Calculated properties

Compound & Symmetry & Functional & Atomic volume [Å^3/atom] \\
\hline
Ca$_{5}$Pt$_{4}$Au & P4/mmm & r²SCAN & 21.4 \\